Relaxed structures from a DFT study of the ligand transfer O* + WOF4 → O-WOF3* + F*, which hands F to a top Zn atom (originally bonded to 3 O) on bare wurtzite ZnO(10-10)

They can include metastable forms and reference structures, such as a clean host or a free molecule. Learned potentials proposed many of the starting structures, and made any amorphous part.

A slab (F4O65WZn64), relaxed in r2SCAN+rVV10 with the first 64 atoms held:
134
Lattice="12.232 0 0 -5.4269 10.9622 0 0 0 25" pbc="T T F"
O 2.527 0.332 6
O 8.643 0.332 6
O 4.228 3.072 6
O 10.344 3.072 6
O -0.187 5.813 6
O 5.929 5.813 6
O 1.514 8.554 6
O 7.63 8.554 6
Zn 0.992 1.289 6.344
Zn 7.108 1.289 6.344
Zn 2.693 4.03 6.344
Zn 8.809 4.03 6.344
Zn -1.722 6.77 6.344
Zn 4.394 6.77 6.344
Zn -0.02 9.511 6.344
Zn 6.096 9.511 6.344
Zn 3.892 1.382 6.815
Zn 10.008 1.382 6.815
Zn -0.522 4.123 6.815
Zn 5.593 4.123 6.815
Zn 1.179 6.863 6.815
Zn 7.295 6.863 6.815
Zn -3.236 9.604 6.815
Zn 2.88 9.604 6.815
O 5.562 0.35 6.964
O 11.678 0.35 6.964
O 1.147 3.091 6.964
O 7.263 3.091 6.964
O 2.848 5.832 6.964
O 8.964 5.832 6.964
O -1.566 8.572 6.964
O 4.55 8.572 6.964
O 3.349 1.715 8.765
O 9.465 1.715 8.765
O -1.066 4.455 8.765
O 5.05 4.455 8.765
O 0.635 7.196 8.765
O 6.751 7.196 8.765
O -3.779 9.936 8.765
O 2.336 9.936 8.765
Zn 6.102 0.01 8.878
Zn 12.218 0.01 8.878
Zn 1.687 2.75 8.878
Zn 7.803 2.75 8.878
Zn 3.389 5.491 8.878
Zn 9.505 5.491 8.878
Zn -1.026 8.231 8.878
Zn 5.09 8.231 8.878
Zn 3.021 0.02 9.675
Zn 9.136 0.02 9.675
Zn 4.722 2.76 9.675
Zn 10.838 2.76 9.675
Zn 0.307 5.501 9.675
Zn 6.423 5.501 9.675
Zn 2.008 8.242 9.675
Zn 8.124 8.242 9.675
O 0.285 1.722 9.758
O 6.401 1.722 9.758
O 1.986 4.463 9.758
O 8.102 4.463 9.758
O -2.428 7.203 9.758
O 3.688 7.203 9.758
O -0.727 9.944 9.758
O 5.389 9.944 9.758
O 2.494 0.328 11.571
O 8.618 0.347 11.563
Zn 0.825 1.392 11.638
Zn 6.938 1.388 11.632
O 4.197 3.084 11.558
O 10.328 3.11 11.575
Zn 2.521 4.127 11.638
Zn 8.637 4.13 11.633
O -0.211 5.824 11.558
O 5.913 5.835 11.569
Zn -1.874 6.859 11.605
Zn 4.224 6.864 11.637
O 1.471 8.552 11.571
O 7.593 8.574 11.557
Zn -0.195 9.61 11.634
Zn 5.916 9.616 11.638
Zn 3.889 1.375 12.447
Zn 10.021 1.387 12.44
Zn 5.593 4.12 12.444
Zn 2.879 9.591 12.437
O 5.559 0.346 12.532
O 11.682 0.344 12.547
O 1.152 3.08 12.546
O 7.26 3.085 12.531
Zn -0.492 4.135 12.495
O 2.855 5.82 12.541
O 8.969 5.853 12.532
Zn 1.183 6.827 12.481
Zn 7.294 6.886 12.472
O -1.593 8.55 12.533
O 4.548 8.562 12.542
Zn -3.264 9.59 12.481
O 5.017 4.458 14.347
O 3.331 1.73 14.353
O 9.479 1.702 14.359
O -1.043 4.497 14.391
Zn 9.487 5.425 14.38
O 0.621 7.167 14.371
O 6.784 7.197 14.382
Zn -0.974 8.266 14.376
O -3.76 9.898 14.402
O 2.365 9.939 14.356
Zn 0.004 0.029 14.484
Zn 6.13 0.028 14.472
Zn 7.795 2.719 14.474
Zn 1.664 2.794 14.504
Zn 3.33 5.488 14.499
Zn 5.073 8.208 14.479
Zn -1.226 2.686 14.984
Zn 4.878 2.661 14.98
Zn 6.544 5.397 14.98
Zn 2.156 8.135 14.976
Zn -2.242 10.905 14.99
Zn 3.934 10.852 14.973
O 8.106 4.448 15.198
O -0.695 9.931 15.205
O 0.308 1.713 15.301
O 6.419 1.709 15.31
O 1.983 4.46 15.334
O 3.703 7.182 15.297
Zn 8.062 8.27 15.314
O 5.476 9.888 15.296
Zn 0.41 5.455 15.366
O -2.386 7.177 15.414
O -0.539 6.148 17.012
F -3.891 7.957 17.238
W -2.046 6.967 17.306
F 9.115 5.462 17.433
F -1.401 8.698 17.46
F -2.165 7.019 19.159

A slab (F4O65WZn64), relaxed in r2SCAN+rVV10 with the first 64 atoms held:
134
Lattice="12.232 0 0 -5.4269 10.9622 0 0 0 25" pbc="T T F"
O 2.527 0.332 6
O 8.643 0.332 6
O 4.228 3.072 6
O 10.344 3.072 6
O -0.187 5.813 6
O 5.929 5.813 6
O 1.514 8.554 6
O 7.63 8.554 6
Zn 0.992 1.289 6.344
Zn 7.108 1.289 6.344
Zn 2.693 4.03 6.344
Zn 8.809 4.03 6.344
Zn -1.722 6.77 6.344
Zn 4.394 6.77 6.344
Zn -0.02 9.511 6.344
Zn 6.096 9.511 6.344
Zn 3.892 1.382 6.815
Zn 10.008 1.382 6.815
Zn -0.522 4.123 6.815
Zn 5.593 4.123 6.815
Zn 1.179 6.863 6.815
Zn 7.295 6.863 6.815
Zn -3.236 9.604 6.815
Zn 2.88 9.604 6.815
O 5.562 0.35 6.964
O 11.678 0.35 6.964
O 1.147 3.091 6.964
O 7.263 3.091 6.964
O 2.848 5.832 6.964
O 8.964 5.832 6.964
O -1.566 8.572 6.964
O 4.55 8.572 6.964
O 3.349 1.715 8.765
O 9.465 1.715 8.765
O -1.066 4.455 8.765
O 5.05 4.455 8.765
O 0.635 7.196 8.765
O 6.751 7.196 8.765
O -3.779 9.936 8.765
O 2.336 9.936 8.765
Zn 6.102 0.01 8.878
Zn 12.218 0.01 8.878
Zn 1.687 2.75 8.878
Zn 7.803 2.75 8.878
Zn 3.389 5.491 8.878
Zn 9.505 5.491 8.878
Zn -1.026 8.231 8.878
Zn 5.09 8.231 8.878
Zn 3.021 0.02 9.675
Zn 9.136 0.02 9.675
Zn 4.722 2.76 9.675
Zn 10.838 2.76 9.675
Zn 0.307 5.501 9.675
Zn 6.423 5.501 9.675
Zn 2.008 8.242 9.675
Zn 8.124 8.242 9.675
O 0.285 1.722 9.758
O 6.401 1.722 9.758
O 1.986 4.463 9.758
O 8.102 4.463 9.758
O -2.428 7.203 9.758
O 3.688 7.203 9.758
O -0.727 9.944 9.758
O 5.389 9.944 9.758
O 2.485 0.339 11.565
O 8.605 0.355 11.559
Zn 0.815 1.391 11.636
Zn 6.928 1.396 11.636
O 4.205 3.092 11.564
O 10.309 3.064 11.575
Zn 2.522 4.13 11.633
Zn 8.643 4.134 11.637
O -0.221 5.821 11.556
O 5.912 5.847 11.574
Zn -1.897 6.866 11.639
Zn 4.221 6.867 11.633
O 1.498 8.573 11.569
O 7.605 8.564 11.556
Zn -0.191 9.602 11.635
Zn 5.944 9.602 11.609
Zn 3.888 1.374 12.439
Zn -0.528 4.114 12.448
Zn 5.603 4.131 12.448
Zn 1.175 6.856 12.441
O 5.557 0.343 12.535
O 11.655 0.331 12.537
Zn 9.984 1.363 12.488
O 1.145 3.087 12.538
O 7.266 3.087 12.548
O 2.845 5.826 12.539
O 8.966 5.821 12.549
Zn 7.322 6.875 12.492
O -1.561 8.559 12.537
O 4.554 8.59 12.528
Zn -3.228 9.574 12.466
Zn 2.884 9.622 12.463
O 0.58 7.19 14.339
O -3.78 9.928 14.344
Zn 0.04 0.045 14.392
O 3.39 1.72 14.364
O 9.486 1.669 14.419
O 5.068 4.443 14.371
O -1.092 4.475 14.352
O 6.759 7.232 14.383
Zn 5.059 8.165 14.384
O 2.36 9.931 14.371
Zn 1.723 2.764 14.478
Zn 7.825 2.78 14.476
Zn 3.385 5.465 14.485
Zn 9.477 5.545 14.511
Zn -1.103 8.227 14.501
Zn 0.646 10.946 14.463
Zn 4.963 2.627 14.981
Zn -1.226 2.688 14.989
Zn 0.465 5.394 14.977
Zn 6.594 5.432 15
Zn 2.101 8.134 14.967
Zn -2.253 10.876 14.985
O 0.319 1.715 15.215
O 3.668 7.202 15.208
Zn 9.003 0.071 15.329
O 6.507 1.654 15.292
O 2.007 4.449 15.314
O 8.127 4.452 15.31
O -2.461 7.216 15.337
Zn -4.032 8.222 15.321
O -0.707 9.918 15.299
O 5.47 9.898 15.382
F 7.328 9.035 16.944
W 5.474 9.825 17.314
O 3.867 10.533 17.265
F 5.023 8.025 17.356
F 11.855 0.444 17.472
F 5.747 9.642 19.142

A slab (F4O65WZn64), relaxed in r2SCAN+rVV10 with the first 64 atoms held:
134
Lattice="12.232 0 0 -5.4269 10.9622 0 0 0 25" pbc="T T F"
O 2.527 0.332 6
O 8.643 0.332 6
O 4.228 3.072 6
O 10.344 3.072 6
O -0.187 5.813 6
O 5.929 5.813 6
O 1.514 8.554 6
O 7.63 8.554 6
Zn 0.992 1.289 6.344
Zn 7.108 1.289 6.344
Zn 2.693 4.03 6.344
Zn 8.809 4.03 6.344
Zn -1.722 6.77 6.344
Zn 4.394 6.77 6.344
Zn -0.02 9.511 6.344
Zn 6.096 9.511 6.344
Zn 3.892 1.382 6.815
Zn 10.008 1.382 6.815
Zn -0.522 4.123 6.815
Zn 5.593 4.123 6.815
Zn 1.179 6.863 6.815
Zn 7.295 6.863 6.815
Zn -3.236 9.604 6.815
Zn 2.88 9.604 6.815
O 5.562 0.35 6.964
O 11.678 0.35 6.964
O 1.147 3.091 6.964
O 7.263 3.091 6.964
O 2.848 5.832 6.964
O 8.964 5.832 6.964
O -1.566 8.572 6.964
O 4.55 8.572 6.964
O 3.349 1.715 8.765
O 9.465 1.715 8.765
O -1.066 4.455 8.765
O 5.05 4.455 8.765
O 0.635 7.196 8.765
O 6.751 7.196 8.765
O -3.779 9.936 8.765
O 2.336 9.936 8.765
Zn 6.102 0.01 8.878
Zn 12.218 0.01 8.878
Zn 1.687 2.75 8.878
Zn 7.803 2.75 8.878
Zn 3.389 5.491 8.878
Zn 9.505 5.491 8.878
Zn -1.026 8.231 8.878
Zn 5.09 8.231 8.878
Zn 3.021 0.02 9.675
Zn 9.136 0.02 9.675
Zn 4.722 2.76 9.675
Zn 10.838 2.76 9.675
Zn 0.307 5.501 9.675
Zn 6.423 5.501 9.675
Zn 2.008 8.242 9.675
Zn 8.124 8.242 9.675
O 0.285 1.722 9.758
O 6.401 1.722 9.758
O 1.986 4.463 9.758
O 8.102 4.463 9.758
O -2.428 7.203 9.758
O 3.688 7.203 9.758
O -0.727 9.944 9.758
O 5.389 9.944 9.758
O 8.563 0.335 11.538
O 10.309 3.13 11.537
O 2.507 0.338 11.559
Zn 0.873 1.419 11.592
Zn 6.896 1.401 11.647
O 4.167 3.064 11.577
Zn 8.615 4.146 11.642
O -0.194 5.793 11.582
O 5.893 5.861 11.569
Zn -1.878 6.834 11.631
O 1.532 8.574 11.586
O 7.617 8.559 11.556
Zn 5.924 9.537 11.586
Zn -0.152 9.619 11.63
Zn 2.498 4.129 11.668
Zn 4.214 6.903 11.668
O 11.615 0.364 12.341
Zn 9.951 1.411 12.357
Zn 5.548 4.144 12.443
Zn -3.14 9.542 12.409
Zn 3.873 1.355 12.523
O 7.218 3.112 12.517
Zn -0.531 4.095 12.498
Zn 1.18 6.864 12.461
Zn 7.316 6.867 12.489
O -1.492 8.523 12.514
Zn 2.892 9.635 12.514
O 5.556 0.337 12.574
O 1.137 3.053 12.615
O 2.853 5.831 12.575
O 8.973 5.823 12.558
O 4.572 8.605 12.642
Zn -5.319 10.926 14.028
O 9.436 1.742 14.213
O -3.732 9.895 14.246
O 3.309 1.675 14.431
O -1.064 4.384 14.428
O 5.029 4.461 14.373
O 0.647 7.204 14.38
O 6.766 7.23 14.38
Zn 6.067 0.003 14.53
Zn 7.768 2.773 14.45
Zn 3.366 5.507 14.542
Zn 9.502 5.49 14.511
Zn -1.048 8.257 14.488
O 2.404 9.976 14.456
Zn 1.642 2.7 14.58
Zn 5.132 8.258 14.563
Zn 4.862 2.647 14.992
Zn 0.445 5.41 15.008
Zn 6.58 5.418 14.978
Zn 2.168 8.156 15.018
Zn 10.906 2.607 15.09
Zn 9.239 0.086 15.154
O 0.213 1.48 15.248
Zn -3.939 8.171 15.198
O 6.428 1.712 15.29
O 1.981 4.423 15.314
O 8.115 4.445 15.289
O -2.375 7.172 15.293
O 3.739 7.23 15.337
O -0.728 9.931 15.322
Zn -2.345 10.866 15.254
O 5.572 10.128 15.388
F 10.247 1.074 16.709
F 7.344 9.071 16.711
F 1.754 0.091 16.896
W 6.582 10.94 16.923
F 0.111 1.585 17.823
O 5.867 10.286 18.298

A slab (F4O65WZn64), relaxed in r2SCAN+rVV10 with the first 64 atoms held:
134
Lattice="12.232 0 0 -5.4269 10.9622 0 0 0 25" pbc="T T F"
O 2.527 0.332 6
O 8.643 0.332 6
O 4.228 3.072 6
O 10.344 3.072 6
O -0.187 5.813 6
O 5.929 5.813 6
O 1.514 8.554 6
O 7.63 8.554 6
Zn 0.992 1.289 6.344
Zn 7.108 1.289 6.344
Zn 2.693 4.03 6.344
Zn 8.809 4.03 6.344
Zn -1.722 6.77 6.344
Zn 4.394 6.77 6.344
Zn -0.02 9.511 6.344
Zn 6.096 9.511 6.344
Zn 3.892 1.382 6.815
Zn 10.008 1.382 6.815
Zn -0.522 4.123 6.815
Zn 5.593 4.123 6.815
Zn 1.179 6.863 6.815
Zn 7.295 6.863 6.815
Zn -3.236 9.604 6.815
Zn 2.88 9.604 6.815
O 5.562 0.35 6.964
O 11.678 0.35 6.964
O 1.147 3.091 6.964
O 7.263 3.091 6.964
O 2.848 5.832 6.964
O 8.964 5.832 6.964
O -1.566 8.572 6.964
O 4.55 8.572 6.964
O 3.349 1.715 8.765
O 9.465 1.715 8.765
O -1.066 4.455 8.765
O 5.05 4.455 8.765
O 0.635 7.196 8.765
O 6.751 7.196 8.765
O -3.779 9.936 8.765
O 2.336 9.936 8.765
Zn 6.102 0.01 8.878
Zn 12.218 0.01 8.878
Zn 1.687 2.75 8.878
Zn 7.803 2.75 8.878
Zn 3.389 5.491 8.878
Zn 9.505 5.491 8.878
Zn -1.026 8.231 8.878
Zn 5.09 8.231 8.878
Zn 3.021 0.02 9.675
Zn 9.136 0.02 9.675
Zn 4.722 2.76 9.675
Zn 10.838 2.76 9.675
Zn 0.307 5.501 9.675
Zn 6.423 5.501 9.675
Zn 2.008 8.242 9.675
Zn 8.124 8.242 9.675
O 0.285 1.722 9.758
O 6.401 1.722 9.758
O 1.986 4.463 9.758
O 8.102 4.463 9.758
O -2.428 7.203 9.758
O 3.688 7.203 9.758
O -0.727 9.944 9.758
O 5.389 9.944 9.758
O 1.465 8.573 11.547
O 7.552 8.576 11.51
O 8.555 0.332 11.574
O 2.498 0.35 11.583
Zn 0.814 1.399 11.631
O 4.274 3.078 11.609
O 10.299 3.1 11.574
Zn 2.573 4.09 11.628
O -0.186 5.82 11.555
O 5.952 5.818 11.56
Zn -1.871 6.818 11.581
Zn 4.289 6.862 11.618
Zn -0.176 9.642 11.596
Zn 5.881 9.604 11.635
Zn 6.893 1.409 11.671
Zn 8.616 4.156 11.671
Zn 1.334 6.794 12.345
O -1.648 8.6 12.399
O 11.618 0.375 12.489
Zn 3.899 1.378 12.48
Zn 9.928 1.395 12.458
O 1.163 3.09 12.543
Zn -0.513 4.116 12.457
O 2.962 5.767 12.536
Zn 7.341 6.88 12.476
O 4.472 8.592 12.51
Zn -3.351 9.594 12.463
Zn 2.8 9.603 12.531
O 5.549 0.297 12.645
O 7.275 3.079 12.599
Zn 5.631 4.183 12.581
O 9.028 5.854 12.607
Zn -0.876 8.154 14.038
O 0.719 7.154 14.164
O 6.74 7.28 14.236
O -3.875 9.876 14.335
Zn 12.177 0.083 14.372
O 9.445 1.631 14.421
O 3.384 1.71 14.42
O -1.069 4.489 14.37
Zn 4.979 8.126 14.388
Zn 1.689 2.782 14.497
O 5.16 4.555 14.501
Zn 3.43 5.518 14.536
Zn -2.731 5.554 14.54
O 2.309 9.892 14.485
Zn 6.098 0.001 14.574
Zn 7.785 2.78 14.577
Zn -1.275 2.684 14.974
Zn 4.9 2.756 15.043
Zn 0.494 5.43 14.979
Zn 3.946 10.754 15.037
Zn -2.453 10.919 14.967
O 0.291 1.727 15.253
O 6.386 1.691 15.35
O 2.032 4.461 15.301
O 8.153 4.499 15.304
O 3.635 7.224 15.339
Zn 2.004 8.113 15.336
O -0.908 9.748 15.32
O 5.558 9.806 15.283
Zn 6.646 5.663 15.371
O -1.866 7.185 15.513
Zn 7.428 8.565 15.61
F 0.505 8.004 16.685
F 6.979 7.054 16.77
W -1.535 8.511 16.794
O -3.167 9.13 16.843
F -0.838 9.814 17.949
F -1.554 7.309 18.191

A slab (F4O65WZn64), relaxed in r2SCAN+rVV10 with the first 64 atoms held:
134
Lattice="12.232 0 0 -5.4269 10.9622 0 0 0 25" pbc="T T F"
O 2.527 0.332 6
O 8.643 0.332 6
O 4.228 3.072 6
O 10.344 3.072 6
O -0.187 5.813 6
O 5.929 5.813 6
O 1.514 8.554 6
O 7.63 8.554 6
Zn 0.992 1.289 6.344
Zn 7.108 1.289 6.344
Zn 2.693 4.03 6.344
Zn 8.809 4.03 6.344
Zn -1.722 6.77 6.344
Zn 4.394 6.77 6.344
Zn -0.02 9.511 6.344
Zn 6.096 9.511 6.344
Zn 3.892 1.382 6.815
Zn 10.008 1.382 6.815
Zn -0.522 4.123 6.815
Zn 5.593 4.123 6.815
Zn 1.179 6.863 6.815
Zn 7.295 6.863 6.815
Zn -3.236 9.604 6.815
Zn 2.88 9.604 6.815
O 5.562 0.35 6.964
O 11.678 0.35 6.964
O 1.147 3.091 6.964
O 7.263 3.091 6.964
O 2.848 5.832 6.964
O 8.964 5.832 6.964
O -1.566 8.572 6.964
O 4.55 8.572 6.964
O 3.349 1.715 8.765
O 9.465 1.715 8.765
O -1.066 4.455 8.765
O 5.05 4.455 8.765
O 0.635 7.196 8.765
O 6.751 7.196 8.765
O -3.779 9.936 8.765
O 2.336 9.936 8.765
Zn 6.102 0.01 8.878
Zn 12.218 0.01 8.878
Zn 1.687 2.75 8.878
Zn 7.803 2.75 8.878
Zn 3.389 5.491 8.878
Zn 9.505 5.491 8.878
Zn -1.026 8.231 8.878
Zn 5.09 8.231 8.878
Zn 3.021 0.02 9.675
Zn 9.136 0.02 9.675
Zn 4.722 2.76 9.675
Zn 10.838 2.76 9.675
Zn 0.307 5.501 9.675
Zn 6.423 5.501 9.675
Zn 2.008 8.242 9.675
Zn 8.124 8.242 9.675
O 0.285 1.722 9.758
O 6.401 1.722 9.758
O 1.986 4.463 9.758
O 8.102 4.463 9.758
O -2.428 7.203 9.758
O 3.688 7.203 9.758
O -0.727 9.944 9.758
O 5.389 9.944 9.758
O -0.203 5.818 11.549
O 1.473 8.556 11.547
O 7.583 8.571 11.526
O 2.478 0.358 11.579
O 8.565 0.378 11.56
Zn 0.806 1.407 11.631
O 4.255 3.036 11.629
O 10.331 3.138 11.582
Zn 2.581 4.083 11.613
O 5.933 5.783 11.55
Zn -1.881 6.828 11.579
Zn 4.288 6.862 11.634
Zn -0.161 9.635 11.595
Zn 5.899 9.582 11.625
Zn 6.873 1.416 11.674
Zn 8.624 4.151 11.666
Zn 1.319 6.762 12.343
Zn 9.942 1.433 12.446
Zn 7.34 6.842 12.42
O -1.643 8.612 12.387
Zn 2.853 9.615 12.44
O 11.609 0.374 12.467
O 1.145 3.105 12.539
Zn -0.521 4.17 12.54
O 2.958 5.752 12.539
O 4.499 8.582 12.518
Zn -3.326 9.627 12.497
O 5.525 0.306 12.623
Zn 3.851 1.341 12.556
O 7.276 3.086 12.597
Zn 5.605 4.157 12.587
O 9.047 5.841 12.629
Zn -0.946 8.08 14.029
O 0.671 7.105 14.147
O 6.667 7.201 14.164
O 2.286 9.957 14.341
Zn 6.619 10.875 14.326
O 9.548 1.759 14.415
Zn 1.742 2.894 14.422
O -3.911 9.839 14.353
O 3.353 1.658 14.499
O -0.999 4.468 14.5
O 5.117 4.503 14.515
Zn 3.399 5.5 14.548
Zn 5.015 8.193 14.476
Zn 0.606 10.955 14.538
Zn 7.81 2.798 14.564
Zn -2.705 5.476 14.558
Zn -1.053 2.603 15.007
Zn 2.047 8.16 14.994
Zn 3.8 10.908 14.992
Zn 4.894 2.693 15.062
O 0.524 1.543 15.225
O 6.426 1.669 15.316
O 8.13 4.503 15.322
Zn 6.596 5.616 15.342
O 3.608 7.227 15.306
Zn 7.915 8.189 15.303
O 5.328 9.911 15.294
Zn 2.281 0.326 15.418
O 1.992 4.488 15.365
Zn 0.452 5.555 15.351
O -2.333 7.506 15.4
O -0.381 9.431 15.433
F -0.133 6.968 16.683
F 7.176 7.049 16.667
W -1.46 8.618 16.749
O -2.609 9.96 16.798
F -2.286 7.603 18.073
F -0.256 9.173 18.052

A slab (F4O65WZn64), relaxed in r2SCAN+rVV10 with the first 64 atoms held:
134
Lattice="12.232 0 0 -5.4269 10.9622 0 0 0 25" pbc="T T F"
O 2.527 0.332 6
O 8.643 0.332 6
O 4.228 3.072 6
O 10.344 3.072 6
O -0.187 5.813 6
O 5.929 5.813 6
O 1.514 8.554 6
O 7.63 8.554 6
Zn 0.992 1.289 6.344
Zn 7.108 1.289 6.344
Zn 2.693 4.03 6.344
Zn 8.809 4.03 6.344
Zn -1.722 6.77 6.344
Zn 4.394 6.77 6.344
Zn -0.02 9.511 6.344
Zn 6.096 9.511 6.344
Zn 3.892 1.382 6.815
Zn 10.008 1.382 6.815
Zn -0.522 4.123 6.815
Zn 5.593 4.123 6.815
Zn 1.179 6.863 6.815
Zn 7.295 6.863 6.815
Zn -3.236 9.604 6.815
Zn 2.88 9.604 6.815
O 5.562 0.35 6.964
O 11.678 0.35 6.964
O 1.147 3.091 6.964
O 7.263 3.091 6.964
O 2.848 5.832 6.964
O 8.964 5.832 6.964
O -1.566 8.572 6.964
O 4.55 8.572 6.964
O 3.349 1.715 8.765
O 9.465 1.715 8.765
O -1.066 4.455 8.765
O 5.05 4.455 8.765
O 0.635 7.196 8.765
O 6.751 7.196 8.765
O -3.779 9.936 8.765
O 2.336 9.936 8.765
Zn 6.102 0.01 8.878
Zn 12.218 0.01 8.878
Zn 1.687 2.75 8.878
Zn 7.803 2.75 8.878
Zn 3.389 5.491 8.878
Zn 9.505 5.491 8.878
Zn -1.026 8.231 8.878
Zn 5.09 8.231 8.878
Zn 3.021 0.02 9.675
Zn 9.136 0.02 9.675
Zn 4.722 2.76 9.675
Zn 10.838 2.76 9.675
Zn 0.307 5.501 9.675
Zn 6.423 5.501 9.675
Zn 2.008 8.242 9.675
Zn 8.124 8.242 9.675
O 0.285 1.722 9.758
O 6.401 1.722 9.758
O 1.986 4.463 9.758
O 8.102 4.463 9.758
O -2.428 7.203 9.758
O 3.688 7.203 9.758
O -0.727 9.944 9.758
O 5.389 9.944 9.758
O 5.869 5.85 11.523
O 7.636 8.567 11.545
O 2.544 0.306 11.617
O 8.601 0.369 11.55
Zn 0.871 1.366 11.637
Zn 6.908 1.371 11.606
O 4.201 3.09 11.586
O 10.336 3.07 11.556
Zn 2.506 4.114 11.63
Zn 8.687 4.123 11.587
O -0.233 5.8 11.583
Zn 4.207 6.892 11.634
O 1.442 8.587 11.557
Zn 5.959 9.584 11.616
Zn -1.896 6.88 11.652
Zn -0.235 9.65 11.674
Zn 10.108 1.313 12.375
O 7.206 3.142 12.41
Zn 7.317 6.828 12.405
Zn 3.908 1.391 12.515
Zn -0.52 4.084 12.503
Zn 5.549 4.207 12.494
O 2.81 5.841 12.508
Zn 1.133 6.886 12.458
O 4.483 8.627 12.471
Zn 2.811 9.643 12.45
O 11.75 0.293 12.553
O 5.599 0.367 12.642
O 1.157 3.064 12.569
O 8.974 5.776 12.562
O -1.557 8.554 12.593
Zn -3.261 9.555 12.575
Zn 7.817 2.658 14.128
O 9.478 1.694 14.209
O 6.718 7.252 14.161
Zn 5.138 8.38 14.329
O -1.147 4.404 14.407
O 5.083 4.514 14.405
Zn 3.296 5.414 14.395
O 0.683 7.216 14.408
O 2.348 9.899 14.413
O 3.42 1.741 14.458
Zn 1.679 2.732 14.532
Zn 9.461 5.526 14.472
O -3.78 9.822 14.502
Zn -5.399 10.945 14.536
Zn 6.141 0.051 14.616
Zn -1.046 8.254 14.568
Zn 0.376 5.407 14.989
Zn 2.319 8.055 14.985
Zn -2.279 10.868 15.032
Zn 3.869 10.925 14.995
Zn 4.946 2.73 15.095
Zn 10.926 2.609 15.157
O 3.917 7.085 15.214
O 0.301 1.695 15.317
O 1.943 4.464 15.297
O -2.413 7.16 15.316
Zn 8.11 7.98 15.333
O -0.685 9.972 15.343
O 5.396 9.961 15.329
O 6.603 1.838 15.391
O 8.147 4.232 15.406
Zn 5.85 5.999 15.424
F 6.982 6.883 16.682
F 9.461 2.455 16.799
W 7.789 3.434 17.032
F 5.96 3.991 17.021
F 7.316 1.958 18.067
O 8.361 4.542 18.154

A slab (F4O65WZn64), relaxed in r2SCAN+rVV10 with the first 64 atoms held:
134
Lattice="12.232 0 0 -5.4269 10.9622 0 0 0 25" pbc="T T F"
O 2.527 0.332 6
O 8.643 0.332 6
O 4.228 3.072 6
O 10.344 3.072 6
O -0.187 5.813 6
O 5.929 5.813 6
O 1.514 8.554 6
O 7.63 8.554 6
Zn 0.992 1.289 6.344
Zn 7.108 1.289 6.344
Zn 2.693 4.03 6.344
Zn 8.809 4.03 6.344
Zn -1.722 6.77 6.344
Zn 4.394 6.77 6.344
Zn -0.02 9.511 6.344
Zn 6.096 9.511 6.344
Zn 3.892 1.382 6.815
Zn 10.008 1.382 6.815
Zn -0.522 4.123 6.815
Zn 5.593 4.123 6.815
Zn 1.179 6.863 6.815
Zn 7.295 6.863 6.815
Zn -3.236 9.604 6.815
Zn 2.88 9.604 6.815
O 5.562 0.35 6.964
O 11.678 0.35 6.964
O 1.147 3.091 6.964
O 7.263 3.091 6.964
O 2.848 5.832 6.964
O 8.964 5.832 6.964
O -1.566 8.572 6.964
O 4.55 8.572 6.964
O 3.349 1.715 8.765
O 9.465 1.715 8.765
O -1.066 4.455 8.765
O 5.05 4.455 8.765
O 0.635 7.196 8.765
O 6.751 7.196 8.765
O -3.779 9.936 8.765
O 2.336 9.936 8.765
Zn 6.102 0.01 8.878
Zn 12.218 0.01 8.878
Zn 1.687 2.75 8.878
Zn 7.803 2.75 8.878
Zn 3.389 5.491 8.878
Zn 9.505 5.491 8.878
Zn -1.026 8.231 8.878
Zn 5.09 8.231 8.878
Zn 3.021 0.02 9.675
Zn 9.136 0.02 9.675
Zn 4.722 2.76 9.675
Zn 10.838 2.76 9.675
Zn 0.307 5.501 9.675
Zn 6.423 5.501 9.675
Zn 2.008 8.242 9.675
Zn 8.124 8.242 9.675
O 0.285 1.722 9.758
O 6.401 1.722 9.758
O 1.986 4.463 9.758
O 8.102 4.463 9.758
O -2.428 7.203 9.758
O 3.688 7.203 9.758
O -0.727 9.944 9.758
O 5.389 9.944 9.758
O 5.869 5.849 11.523
O 7.635 8.567 11.545
O 2.544 0.306 11.617
O 8.601 0.369 11.55
Zn 0.871 1.366 11.637
Zn 6.908 1.371 11.606
O 4.201 3.089 11.586
O 10.336 3.07 11.556
Zn 2.506 4.114 11.63
Zn 8.687 4.123 11.588
O -0.233 5.799 11.583
Zn 4.207 6.892 11.634
O 1.441 8.587 11.556
Zn 5.959 9.584 11.616
Zn -1.896 6.88 11.652
Zn -0.236 9.65 11.675
Zn 10.107 1.314 12.376
O 7.206 3.141 12.411
Zn 7.317 6.828 12.404
Zn 3.908 1.391 12.515
Zn -0.52 4.084 12.504
Zn 5.549 4.206 12.494
O 2.809 5.841 12.508
Zn 1.132 6.886 12.458
O 4.483 8.627 12.471
Zn 2.811 9.642 12.45
O 11.75 0.294 12.553
O 5.599 0.368 12.642
O 1.157 3.064 12.57
O 8.974 5.776 12.56
O -1.557 8.554 12.593
Zn -3.261 9.555 12.575
Zn 7.815 2.659 14.13
O 9.476 1.694 14.21
O 6.718 7.251 14.16
Zn 5.139 8.38 14.328
O -1.148 4.405 14.407
O 5.082 4.513 14.405
Zn 3.296 5.413 14.393
O 0.683 7.216 14.409
O 2.347 9.898 14.413
O 3.419 1.74 14.458
Zn 1.678 2.731 14.533
Zn 9.461 5.528 14.47
O -3.781 9.821 14.502
Zn -5.4 10.946 14.537
Zn 6.141 0.051 14.616
Zn -1.046 8.254 14.568
Zn 0.375 5.406 14.989
Zn 2.319 8.054 14.985
Zn -2.279 10.866 15.031
Zn 3.868 10.924 14.994
Zn 4.944 2.729 15.095
Zn 10.924 2.61 15.158
O 3.918 7.084 15.213
O 0.299 1.696 15.317
O 1.943 4.463 15.296
O -2.414 7.16 15.317
Zn 8.108 7.979 15.334
O -0.685 9.971 15.343
O 5.395 9.961 15.329
O 6.601 1.837 15.391
O 8.145 4.234 15.403
Zn 5.846 6 15.423
F 6.979 6.884 16.682
F 9.461 2.458 16.797
W 7.79 3.438 17.031
F 5.962 3.996 17.021
F 7.319 1.966 18.072
O 8.365 4.546 18.151
